First-principles data

HZO [I-4m2, No. 119] / PBEsol / mean atomic volume: 14.1 Å3/atom